Relaxed structures from a DFT study of Sb on As's site at the Ga core of the Lomer edge dislocation in GaAs (F-43m)

They can include metastable forms and reference structures, such as a clean host or a free molecule. Learned potentials proposed many of the starting structures, and made any amorphous part.

The defect in the dipole's cell (As279Ga280Sb), relaxed in r2SCAN:
560
Lattice="19.9079 -20.1493 -2.0116 19.9108 20.1493 1.9971 0 0 16.0337" pbc="T T T"
Ga 19.926 -18.004 -0.007
As 22.01 -16.569 -0.008
As 18.056 -16.511 -0.007
Ga 24.435 -12.278 -0.009
Ga 20.441 -12.249 -0.007
Ga 16.546 -12.141 -0.006
Ga 12.631 -11.978 -0.005
As 26.512 -10.877 -0.01
As 18.533 -10.753 -0.006
As 22.453 -10.809 -0.009
As 10.615 -10.674 -0.004
As 14.639 -10.679 -0.005
Ga 8.634 -6.677 -0.003
Ga 12.599 -6.677 -0.005
Ga 16.498 -6.564 -0.006
Ga 20.366 -6.473 -0.008
Ga 24.377 -6.466 -0.009
Ga 28.469 -6.375 -0.01
Ga 32.583 -6.376 -0.011
As 10.616 -5.365 -0.004
As 6.727 -5.228 -0.003
As 14.504 -5.226 -0.005
As 18.354 -5.036 -0.007
As 22.318 -5.026 -0.008
As 26.356 -4.973 -0.01
As 34.694 -4.975 -0.012
As 30.526 -4.852 -0.011
Ga 9.403 -1.264 -0.022
Ga 11.836 -1.246 -0.006
Ga 1.524 -0.762 -0.011
Ga 5.555 -0.826 0.002
Ga 15.678 -0.823 -0.007
Ga 19.691 -0.742 -0.007
Ga 23.727 -0.698 -0.009
Ga 37.319 -0.7 -0.014
Ga 27.819 -0.621 -0.01
Ga 33.231 -0.62 -0.012
As 19.548 -19.41 1.998
Ga 18.29 -15.096 1.997
Ga 22.257 -15.144 1.999
As 20.329 -13.672 1.997
As 24.332 -13.707 2.016
As 16.476 -13.518 1.999
Ga 18.53 -9.359 1.998
Ga 22.453 -9.362 1.995
Ga 26.501 -9.388 1.997
Ga 30.528 -9.396 1.994
Ga 10.616 -9.332 2
Ga 14.628 -9.333 1.999
As 8.606 -8.018 2.001
As 12.625 -8.018 1.999
As 16.578 -7.933 1.999
As 20.469 -7.896 1.996
As 24.463 -7.925 1.995
As 28.513 -7.871 1.994
Ga 10.616 -4.033 2
Ga 6.848 -3.867 2.001
Ga 14.389 -3.865 2
Ga 18.16 -3.624 1.997
Ga 22.13 -3.594 1.996
Ga 26.22 -3.518 1.994
Ga 34.83 -3.519 1.992
Ga 30.526 -3.359 1.993
As 8.793 -2.514 2
As 12.441 -2.517 2.001
As 5.121 -2.22 2.003
As 16.11 -2.214 1.998
As 20.048 -2.148 1.997
As 24.058 -2.117 1.996
As 36.99 -2.119 1.991
As 28.223 -2.023 1.994
As 32.827 -2.022 1.992
Ga 8.317 1.844 2.002
Ga 13.067 1.908 1.999
Ga 3.95 2.021 2.004
Ga 17.185 2.097 1.997
Ga 21.193 2.145 1.996
Ga 25.129 2.204 1.996
Ga 35.912 2.206 1.99
Ga 28.792 2.681 1.994
Ga 32.256 2.683 1.993
As 10.66 3.104 2.001
Sb 6.244 3.459 2.003
As 15.003 3.467 1.999
As 19.101 3.583 1.998
As 23.069 3.636 1.997
As 26.769 3.931 1.994
As 34.276 3.935 1.992
As 30.523 4.279 1.993
Ga 8.6 7.728 2.002
Ga 12.634 7.72 2
Ga 16.711 7.865 1.999
Ga 20.703 7.898 1.997
Ga 24.597 8.006 1.995
Ga 28.511 8.17 1.994
As 10.619 9.248 2.001
As 14.631 9.265 2
As 18.689 9.335 1.998
As 22.61 9.393 1.996
As 26.503 9.469 1.995
Ga 24.644 13.583 1.995
Ga 16.764 13.679 1.999
Ga 20.774 13.672 1.997
As 18.822 15.118 1.998
As 22.786 15.109 1.996
Ga 19.946 -18.007 4.001
As 22.04 -16.565 4.003
As 18.073 -16.512 4.001
Ga 24.419 -12.259 4.013
Ga 20.439 -12.247 4.002
Ga 16.545 -12.141 4.003
Ga 12.631 -11.978 4.004
As 26.512 -10.876 4.003
As 18.531 -10.752 4.002
As 22.443 -10.796 4.007
As 10.615 -10.674 4.005
As 14.638 -10.678 4.003
Ga 8.634 -6.677 4.006
Ga 12.599 -6.676 4.003
Ga 16.498 -6.564 4.003
Ga 20.366 -6.472 4.001
Ga 24.377 -6.465 4
Ga 28.469 -6.374 3.999
Ga 32.584 -6.375 3.997
As 10.616 -5.365 4.005
As 6.727 -5.228 4.005
As 14.504 -5.225 4.004
As 18.354 -5.035 4.001
As 22.317 -5.025 4
As 26.356 -4.973 3.999
As 34.694 -4.974 3.997
As 30.526 -4.852 3.998
Ga 9.404 -1.264 4.022
Ga 11.836 -1.246 4.007
Ga 1.524 -0.762 4.019
Ga 5.555 -0.826 4.004
Ga 15.678 -0.823 4.003
Ga 19.691 -0.742 4.001
Ga 23.727 -0.698 4
Ga 37.319 -0.7 3.995
Ga 27.819 -0.62 3.998
Ga 33.231 -0.62 3.997
As 7.771 0.508 4.013
As 13.483 0.525 4.004
As 3.65 0.662 4.029
As 17.555 0.694 4.001
As 21.586 0.744 4
As 25.623 0.816 4
As 35.426 0.817 3.995
As 29.282 1.343 3.998
As 31.769 1.345 3.997
Ga 10.623 4.633 4.015
Ga 14.834 4.909 4.003
Ga 18.885 5.007 4.002
Ga 22.851 5.052 4.001
Ga 26.68 5.304 3.999
Ga 34.372 5.307 3.996
Ga 30.526 5.578 3.997
As 8.602 6.243 4.026
As 12.655 6.215 4.005
As 16.797 6.412 4.003
As 20.814 6.475 4.002
As 24.665 6.629 3.999
As 28.516 6.836 3.998
As 32.536 6.838 3.997
Ga 14.642 10.756 4.004
Ga 18.688 10.781 4.003
Ga 22.611 10.787 4
Ga 26.515 10.815 3.999
As 16.678 12.219 4.003
As 20.671 12.248 4.001
As 24.563 12.214 3.999
As 12.633 12.277 4.004
Ga 19.009 16.549 4.002
Ga 22.979 16.521 4.001
As 21.087 17.994 4.001
Ga 6.413 4.991 4.11
As 19.554 -19.406 6.006
Ga 18.292 -15.096 6.005
Ga 22.26 -15.138 6.006
As 20.329 -13.671 6.005
As 24.347 -13.731 6.006
As 16.478 -13.519 6.006
Ga 18.53 -9.359 6.007
Ga 22.448 -9.354 6.009
Ga 26.5 -9.386 6.005
Ga 30.531 -9.391 6.006
Ga 10.616 -9.332 6.009
Ga 14.627 -9.333 6.007
As 8.606 -8.019 6.01
As 12.624 -8.018 6.008
As 16.577 -7.933 6.007
As 20.465 -7.892 6.008
As 24.463 -7.923 6.005
As 28.513 -7.87 6.004
Ga 10.623 -4.042 6.015
Ga 6.842 -3.872 6.013
Ga 14.389 -3.866 6.01
Ga 18.159 -3.623 6.005
Ga 22.129 -3.594 6.004
Ga 26.22 -3.517 6.002
Ga 34.83 -3.518 6.001
Ga 30.526 -3.358 6.002
As 8.795 -2.533 6.021
As 12.442 -2.518 6.012
As 5.123 -2.218 6.011
As 16.11 -2.214 6.007
As 20.048 -2.147 6.005
As 24.058 -2.116 6.004
As 36.99 -2.119 6
As 28.223 -2.022 6.002
As 32.827 -2.022 6.001
Ga 8.185 1.909 6.008
Ga 13.053 1.908 6.007
Ga 4.047 2.098 6.015
Ga 17.18 2.097 6.005
Ga 21.191 2.145 6.005
Ga 25.129 2.204 6.004
Ga 35.922 2.206 5.999
Ga 28.794 2.681 6.002
Ga 32.26 2.682 6
As 10.618 3.106 6.014
As 6.241 3.472 6.042
As 14.993 3.466 6.008
As 19.097 3.583 6.006
As 23.068 3.635 6.005
As 26.77 3.931 6.003
As 34.282 3.934 6
As 30.527 4.278 6.001
Ga 8.615 7.741 6.023
Ga 12.636 7.721 6.011
Ga 16.712 7.865 6.007
Ga 20.703 7.898 6.006
Ga 24.597 8.006 6.004
Ga 28.511 8.17 6.003
As 10.627 9.258 6.016
As 14.633 9.266 6.008
As 18.69 9.335 6.007
As 22.61 9.394 6.004
As 26.503 9.469 6.003
Ga 24.644 13.583 6.003
Ga 16.764 13.679 6.008
Ga 20.774 13.672 6.006
As 18.822 15.118 6.007
As 22.786 15.109 6.006
Ga 19.95 -18.003 8.01
As 22.044 -16.565 8.009
As 18.074 -16.512 8.01
Ga 24.43 -12.278 8.008
Ga 20.44 -12.247 8.009
Ga 16.547 -12.142 8.01
Ga 12.632 -11.979 8.012
As 26.511 -10.879 8.007
As 18.532 -10.753 8.01
As 22.451 -10.806 8.008
As 10.615 -10.675 8.013
As 14.639 -10.68 8.01
Ga 8.633 -6.679 8.015
Ga 12.601 -6.68 8.014
Ga 16.498 -6.564 8.012
Ga 20.363 -6.467 8.009
Ga 24.377 -6.463 8.008
Ga 28.469 -6.372 8.007
Ga 32.586 -6.372 8.006
As 10.618 -5.371 8.018
As 6.726 -5.23 8.017
As 14.504 -5.226 8.013
As 18.351 -5.033 8.01
As 22.317 -5.024 8.009
As 26.356 -4.971 8.007
As 34.696 -4.972 8.005
As 30.527 -4.85 8.006
Ga 9.398 -1.242 8.014
Ga 11.833 -1.241 8.013
Ga 5.553 -0.825 8.015
Ga 15.677 -0.822 8.011
Ga 1.538 -0.746 8.018
Ga 19.691 -0.742 8.01
Ga 23.727 -0.698 8.008
Ga 37.323 -0.699 8.004
Ga 27.819 -0.62 8.007
Ga 33.233 -0.619 8.005
As 7.749 0.526 8.013
As 13.48 0.528 8.012
As 3.676 0.691 8.018
As 17.553 0.694 8.01
As 21.585 0.745 8.009
As 25.623 0.817 8.009
As 35.43 0.818 8.003
As 29.284 1.343 8.006
As 31.771 1.346 8.005
Ga 10.616 4.637 8.016
Ga 6.404 4.913 8.033
Ga 14.831 4.909 8.012
Ga 18.884 5.007 8.01
Ga 22.851 5.051 8.009
Ga 26.68 5.304 8.007
Ga 34.374 5.307 8.005
Ga 30.527 5.578 8.006
As 8.583 6.22 8.017
As 12.652 6.215 8.013
As 16.795 6.411 8.011
As 20.813 6.474 8.01
As 24.665 6.628 8.008
As 28.516 6.835 8.006
As 32.536 6.837 8.005
Ga 14.643 10.756 8.013
Ga 18.688 10.781 8.011
Ga 22.612 10.787 8.009
Ga 26.515 10.814 8.008
As 16.679 12.219 8.012
As 20.671 12.248 8.01
As 24.563 12.214 8.008
As 12.635 12.28 8.015
Ga 19.006 16.546 8.014
Ga 22.982 16.522 8.01
As 21.085 17.988 8.018
As 19.554 -19.406 10.014
Ga 18.292 -15.095 10.014
Ga 22.259 -15.138 10.012
As 20.329 -13.671 10.013
As 24.347 -13.731 10.01
As 16.478 -13.518 10.015
Ga 18.531 -9.359 10.014
Ga 22.449 -9.355 10.007
Ga 26.501 -9.386 10.009
Ga 30.53 -9.391 10.006
Ga 10.616 -9.334 10.017
Ga 14.63 -9.337 10.015
As 8.606 -8.021 10.018
As 12.627 -8.023 10.016
As 16.578 -7.934 10.015
As 20.466 -7.892 10.011
As 24.463 -7.923 10.01
As 28.513 -7.87 10.009
Ga 10.617 -4.033 10.017
Ga 6.845 -3.866 10.018
Ga 14.387 -3.864 10.017
Ga 18.158 -3.623 10.015
Ga 22.129 -3.594 10.013
Ga 26.22 -3.517 10.011
Ga 34.831 -3.518 10.01
Ga 30.527 -3.358 10.01
As 8.792 -2.516 10.017
As 12.439 -2.514 10.018
As 5.12 -2.216 10.02
As 16.109 -2.213 10.015
As 20.047 -2.147 10.014
As 24.058 -2.116 10.013
As 36.992 -2.118 10.008
As 28.223 -2.022 10.011
As 32.829 -2.022 10.009
Ga 8.181 1.906 10.019
Ga 13.048 1.91 10.016
Ga 4.052 2.096 10.021
Ga 17.179 2.098 10.014
Ga 21.191 2.145 10.013
Ga 25.129 2.205 10.013
Ga 35.924 2.207 10.007
Ga 28.794 2.681 10.011
Ga 32.261 2.683 10.009
As 10.615 3.107 10.018
As 6.239 3.465 10.019
As 14.992 3.466 10.016
As 19.097 3.583 10.014
As 23.068 3.636 10.014
As 26.771 3.931 10.011
As 34.283 3.934 10.009
As 30.527 4.278 10.01
Ga 8.603 7.725 10.018
Ga 12.634 7.721 10.017
Ga 16.71 7.865 10.015
Ga 20.703 7.897 10.014
Ga 24.597 8.005 10.012
Ga 28.511 8.169 10.011
As 10.619 9.249 10.018
As 14.631 9.265 10.016
As 18.689 9.335 10.015
As 22.61 9.393 10.012
As 26.503 9.468 10.011
Ga 24.643 13.58 10.014
Ga 16.764 13.678 10.017
Ga 20.774 13.671 10.015
As 18.822 15.117 10.017
As 22.787 15.109 10.014
Ga 19.946 -18.007 12.019
As 22.04 -16.565 12.015
As 18.073 -16.512 12.018
Ga 24.419 -12.259 12.003
Ga 20.439 -12.248 12.017
Ga 16.545 -12.141 12.02
Ga 12.631 -11.978 12.02
As 26.512 -10.876 12.011
As 18.531 -10.753 12.019
As 22.443 -10.796 12.009
As 10.615 -10.675 12.022
As 14.639 -10.68 12.02
Ga 8.633 -6.679 12.021
Ga 12.602 -6.68 12.018
Ga 16.499 -6.565 12.019
Ga 20.366 -6.473 12.018
Ga 24.377 -6.465 12.015
Ga 28.469 -6.374 12.014
Ga 32.583 -6.375 12.014
As 10.618 -5.371 12.016
As 6.726 -5.23 12.02
As 14.505 -5.227 12.019
As 18.354 -5.036 12.018
As 22.317 -5.025 12.017
As 26.356 -4.973 12.015
As 34.694 -4.975 12.013
As 30.526 -4.852 12.014
Ga 9.398 -1.242 12.021
Ga 11.833 -1.241 12.022
Ga 5.553 -0.825 12.025
Ga 15.677 -0.822 12.019
Ga 1.538 -0.746 12.024
Ga 19.691 -0.742 12.018
Ga 23.727 -0.697 12.017
Ga 37.323 -0.699 12.012
Ga 27.819 -0.62 12.015
Ga 33.233 -0.619 12.014
As 7.749 0.526 12.025
As 13.48 0.528 12.019
As 3.676 0.691 12.024
As 17.553 0.694 12.018
As 21.585 0.745 12.017
As 25.623 0.817 12.017
As 35.43 0.818 12.011
As 29.284 1.343 12.015
As 31.771 1.346 12.014
Ga 10.616 4.637 12.019
Ga 6.404 4.913 12.006
Ga 14.831 4.909 12.02
Ga 18.884 5.007 12.018
Ga 22.851 5.051 12.018
Ga 26.68 5.304 12.015
Ga 34.374 5.307 12.013
Ga 30.527 5.578 12.014
As 8.583 6.22 12.02
As 12.652 6.215 12.02
As 16.795 6.411 12.02
As 20.813 6.474 12.018
As 24.665 6.628 12.016
As 28.516 6.836 12.015
As 32.536 6.837 12.013
Ga 14.642 10.755 12.02
Ga 18.688 10.78 12.019
Ga 22.611 10.785 12.017
Ga 26.515 10.812 12.016
As 16.678 12.217 12.02
As 20.671 12.247 12.018
As 24.562 12.211 12.016
As 12.635 12.28 12.019
Ga 22.982 16.521 12.018
Ga 19.011 16.551 12.019
As 21.093 17.998 12.018
As 19.548 -19.41 14.022
Ga 18.29 -15.096 14.023
Ga 22.257 -15.144 14.019
As 20.329 -13.673 14.022
As 24.332 -13.708 14
As 16.477 -13.518 14.024
Ga 18.53 -9.36 14.023
Ga 22.453 -9.362 14.021
Ga 26.501 -9.389 14.017
Ga 30.527 -9.396 14.018
Ga 10.616 -9.332 14.025
Ga 14.628 -9.333 14.024
As 8.606 -8.019 14.026
As 12.625 -8.018 14.025
As 16.578 -7.933 14.024
As 20.469 -7.896 14.022
As 24.463 -7.926 14.02
As 28.513 -7.871 14.019
Ga 10.623 -4.041 14.019
Ga 6.842 -3.872 14.024
Ga 14.389 -3.866 14.023
Ga 18.16 -3.624 14.022
Ga 22.13 -3.594 14.021
Ga 26.22 -3.518 14.02
Ga 34.83 -3.519 14.017
Ga 30.526 -3.359 14.018
As 8.795 -2.533 14.013
As 12.442 -2.518 14.023
As 5.123 -2.218 14.028
As 16.111 -2.214 14.023
As 20.048 -2.147 14.022
As 24.058 -2.116 14.021
As 36.99 -2.119 14.015
As 28.223 -2.023 14.019
As 32.827 -2.022 14.017
Ga 8.185 1.91 14.03
Ga 13.052 1.908 14.024
Ga 4.047 2.098 14.027
Ga 17.18 2.097 14.022
Ga 21.192 2.145 14.022
Ga 25.129 2.205 14.021
Ga 35.922 2.207 14.016
Ga 28.794 2.681 14.019
Ga 32.26 2.683 14.018
As 10.618 3.106 14.022
As 6.241 3.472 13.996
As 14.993 3.466 14.024
As 19.098 3.583 14.023
As 23.068 3.636 14.022
As 26.77 3.931 14.019
As 34.282 3.934 14.017
As 30.527 4.278 14.019
Ga 8.615 7.741 14.014
Ga 12.636 7.721 14.023
Ga 16.712 7.865 14.023
Ga 20.703 7.897 14.022
Ga 24.597 8.005 14.021
Ga 28.511 8.17 14.019
As 10.627 9.258 14.019
As 14.632 9.266 14.024
As 18.69 9.335 14.023
As 22.61 9.393 14.021
As 26.503 9.468 14.021
Ga 24.643 13.58 14.019
Ga 16.763 13.678 14.023
Ga 20.774 13.671 14.022
As 18.821 15.117 14.021
As 22.787 15.108 14.022
Ga 6.413 4.991 15.929
As 7.771 0.508 16.026
As 13.483 0.525 16.028
As 3.65 0.662 16.013
As 17.555 0.694 16.026
As 21.586 0.744 16.026
As 25.623 0.816 16.026
As 35.426 0.817 16.019
As 29.282 1.343 16.023
As 31.769 1.345 16.022
Ga 10.623 4.634 16.02
Ga 14.834 4.909 16.028
Ga 18.885 5.006 16.027
Ga 22.851 5.051 16.026
Ga 26.68 5.304 16.024
Ga 34.373 5.307 16.022
Ga 30.526 5.578 16.023
As 8.602 6.243 16.01
As 12.655 6.215 16.029
As 16.797 6.412 16.028
As 20.814 6.475 16.027
As 24.665 6.628 16.025
As 28.516 6.836 16.024
As 32.536 6.838 16.022
Ga 14.642 10.755 16.029
Ga 18.688 10.781 16.028
Ga 22.612 10.787 16.025
Ga 26.515 10.814 16.024
As 16.678 12.218 16.028
As 20.671 12.248 16.026
As 24.563 12.214 16.025
As 12.633 12.277 16.03
Ga 19.006 16.546 16.024
Ga 22.982 16.522 16.026
As 21.085 17.989 16.018
